r²SCAN predicts that Mg2VNi9 in P4/mmm has a per-atom electron population of the occupied V(3d) states of 4.0, a barycentre of the filled part of the V 3d band referenced to the Fermi energy of -2.74 eV, a per-atom electron population of the occupied Ni(3d) states of 8.9 and a barycentre of the filled part of the Ni 3d band referenced to the Fermi energy of -1.99 eV.

r2SCAN+rVV10 gives Ba3Pt2Bi3 in Cmcm a per-atom electron population of the occupied Bi(6p) states of 4.0 and a barycentre of the filled part of the Bi 6p band referenced to the Fermi energy of -2.39 eV.

r²SCAN predicts that ZrAuZnGa in Pmmm has a per-atom electron population of the occupied Zr(4d) states of 3.4, a barycentre of the filled part of the Zr 4d band referenced to the Fermi energy of -2.11 eV, a per-atom electron population of the occupied Au(5d) states of 9.6, a barycentre of the filled part of the Au 5d band referenced to the Fermi energy of -5.00 eV, a per-atom electron population of the occupied Zn(3d) states of 10 and a barycentre of the filled part of the Zn 3d band referenced to the Fermi energy of -7.29 eV.

r²SCAN gives BaCaAu in P21/c a per-atom electron population of the occupied Ba(5p) states of 6.0, a barycentre of the filled part of the Ba 5p band referenced to the Fermi energy of -14.50 eV, a per-atom electron population of the occupied Au(5d) states of 9.9 and a barycentre of the filled part of the Au 5d band referenced to the Fermi energy of -4.86 eV.

r2SCAN+U predicts that CoWO3F2 in Cmcm has a per-atom electron population of the occupied F(2p) states of 5.7 and an occupied F 2p band centre relative to the VBM of -3.79 eV.

r2SCAN+U predicts that MnHfO4 in P2/c has a per-atom electron population of the occupied Mn(3d) states of 4.8, an occupied Mn 3d band centre relative to the VBM of -3.91 eV, a per-atom electron population of the occupied Hf(5d) states of 1.6, an occupied Hf 5d band centre relative to the VBM of -3.61 eV, a per-atom electron population of the occupied O(2p) states of 4.9 and an occupied O 2p band centre relative to the VBM of -2.82 eV.

r²SCAN gives Cu4Al in I4/m a per-atom electron population of the occupied Cu(3d) states of 9.8, a barycentre of the filled part of the Cu 3d band referenced to the Fermi energy of -3.38 eV, a per-atom electron population of the occupied Al(3p) states of 2.8 and a barycentre of the filled part of the Al 3p band referenced to the Fermi energy of -4.14 eV.

r²SCAN predicts that ZrNb4 in C2/m has a per-atom electron population of the occupied Zr(4d) states of 3.1, a barycentre of the filled part of the Zr 4d band referenced to the Fermi energy of -1.57 eV, a per-atom electron population of the occupied Nb(4d) states of 4.3 and a barycentre of the filled part of the Nb 4d band referenced to the Fermi energy of -1.59 eV.

r2SCAN+rVV10 predicts that inverse perovskite Ba3GeO in Pnma has a per-atom electron population of the occupied Ba(5p) states of 5.9, an occupied Ba 5p band centre relative to the VBM of -13.77 eV, a per-atom electron population of the occupied Ge(4s) states of 1.7, an occupied Ge 4s band centre relative to the VBM of -6.98 eV, a per-atom electron population of the occupied Ge(4p) states of 4.2 and an occupied Ge 4p band centre relative to the VBM of -0.82 eV.

r2SCAN+rVV10 gives Tl2CeGeSe4 in P2/m a per-atom electron population of the occupied Tl(6s) states of 1.9, an occupied Tl 6s band centre relative to the VBM of -4.61 eV, a per-atom electron population of the occupied Tl(6p) states of 1.0, a per-atom electron population of the occupied Ce(5d) states of 2.1, a per-atom electron population of the occupied Ce(4f) states of 1.0 and an occupied Ce 4f band centre relative to the VBM of -1.14 eV.

r²SCAN gives Al2(SeO3)3 in P63/m a per-atom electron population of the occupied Al(3p) states of 0.7, an occupied Al 3p band centre relative to the VBM of -4.55 eV, a per-atom electron population of the occupied Se(4p) states of 2.1, an occupied Se 4p band centre relative to the VBM of -4.66 eV, a per-atom electron population of the occupied O(2p) states of 5.0 and an occupied O 2p band centre relative to the VBM of -2.61 eV.

r²SCAN predicts that ReCoB in Pnma has a per-atom electron population of the occupied Re(5d) states of 5.8, a barycentre of the filled part of the Re 5d band referenced to the Fermi energy of -4.27 eV, a per-atom electron population of the occupied Co(3d) states of 7.8, a barycentre of the filled part of the Co 3d band referenced to the Fermi energy of -2.67 eV, a per-atom electron population of the occupied B(2p) states of 2.7 and a barycentre of the filled part of the B 2p band referenced to the Fermi energy of -5.34 eV.

r2SCAN+rVV10 predicts that TlOH in P21 has a per-atom electron population of the occupied Tl(6s) states of 1.6, an occupied Tl 6s band centre relative to the VBM of -4.05 eV, a per-atom electron population of the occupied Tl(6p) states of 0.9, an occupied Tl 6p band centre relative to the VBM of -3.16 eV, a per-atom electron population of the occupied O(2p) states of 4.9 and an occupied O 2p band centre relative to the VBM of -3.83 eV.

r²SCAN gives Ti2Pd9Au in P4/mmm a per-atom electron population of the occupied Ti(3d) states of 2.6, a barycentre of the filled part of the Ti 3d band referenced to the Fermi energy of -2.57 eV, a per-atom electron population of the occupied Pd(4d) states of 9.3, a barycentre of the filled part of the Pd 4d band referenced to the Fermi energy of -2.87 eV, a per-atom electron population of the occupied Au(5d) states of 9.7 and a barycentre of the filled part of the Au 5d band referenced to the Fermi energy of -4.02 eV.

r²SCAN gives Sr8Al in I4/mmm a per-atom electron population of the occupied Al(3p) states of 3.6 and a barycentre of the filled part of the Al 3p band referenced to the Fermi energy of -0.79 eV.

r²SCAN predicts that BaIr2SnSb in P21/m has a per-atom electron population of the occupied Sn(5p) states of 2.7, a barycentre of the filled part of the Sn 5p band referenced to the Fermi energy of -3.25 eV, a per-atom electron population of the occupied Sb(5s) states of 1.6, a barycentre of the filled part of the Sb 5s band referenced to the Fermi energy of -10.18 eV, a per-atom electron population of the occupied Sb(5p) states of 3.5 and a barycentre of the filled part of the Sb 5p band referenced to the Fermi energy of -4.04 eV.

r²SCAN predicts that HfZrFe10 in Pmmm has a per-atom electron population of the occupied Hf(5d) states of 3.1, a barycentre of the filled part of the Hf 5d band referenced to the Fermi energy of -2.43 eV, a per-atom electron population of the occupied Zr(4d) states of 3.1, a barycentre of the filled part of the Zr 4d band referenced to the Fermi energy of -2.32 eV, a per-atom electron population of the occupied Fe(3d) states of 6.8 and a barycentre of the filled part of the Fe 3d band referenced to the Fermi energy of -2.43 eV.

r²SCAN predicts that K2TlLaO4 in P2/m has a per-atom electron population of the occupied La(5d) states of 1.2, an occupied La 5d band centre relative to the VBM of -1.79 eV, a per-atom electron population of the occupied La(4f) states of 0.3, an occupied La 4f band centre relative to the VBM of -0.70 eV, a per-atom electron population of the occupied O(2p) states of 4.9 and an occupied O 2p band centre relative to the VBM of -1.08 eV.

r2SCAN+rVV10 gives C30H28N2NiS4 in P-1 a per-atom electron population of the occupied N(2p) states of 2.9, an occupied N 2p band centre relative to the VBM of -6.22 eV, a per-atom electron population of the occupied H(1s) states of 0.7, an occupied H 1s band centre relative to the VBM of -6.54 eV, a per-atom electron population of the occupied Ni(3d) states of 8.8 and an occupied Ni 3d band centre relative to the VBM of -1.01 eV.

r2SCAN+rVV10 gives C10H40Mn2N10S6Sn2 in P-1 a per-atom electron population of the occupied Sn(5s) states of 1.2, an occupied Sn 5s band centre relative to the VBM of -9.06 eV, a per-atom electron population of the occupied Sn(5p) states of 1.4, an occupied Sn 5p band centre relative to the VBM of -3.84 eV, a per-atom electron population of the occupied C(2p) states of 2.8 and an occupied C 2p band centre relative to the VBM of -6.81 eV.

r²SCAN gives Sc2CoAs in Amm2 a per-atom electron population of the occupied As(4p) states of 4.1 and a barycentre of the filled part of the As 4p band referenced to the Fermi energy of -3.51 eV.

r2SCAN+rVV10 gives YbIF in P-62m a per-atom electron population of the occupied Yb(5d) states of 0.9, an occupied Yb 5d band centre relative to the VBM of -5.73 eV, a per-atom electron population of the occupied Yb(4f) states of 13.9, an occupied Yb 4f band centre relative to the VBM of -0.16 eV, a per-atom electron population of the occupied I(5p) states of 5.2 and an occupied I 5p band centre relative to the VBM of -4.81 eV.

r2SCAN+U+rVV10 predicts that MnCrI4 in C2/m has a per-atom electron population of the occupied Mn(3d) states of 5.2, an occupied Mn 3d band centre relative to the VBM of -4.94 eV, a per-atom electron population of the occupied Cr(3d) states of 4.7, an occupied Cr 3d band centre relative to the VBM of -2.38 eV, a per-atom electron population of the occupied I(5p) states of 5.4 and an occupied I 5p band centre relative to the VBM of -3.13 eV.

r2SCAN+rVV10 predicts that NaGaThCl6 in P42nm has a per-atom electron population of the occupied Cl(3p) states of 5.4 and an occupied Cl 3p band centre relative to the VBM of -2.48 eV.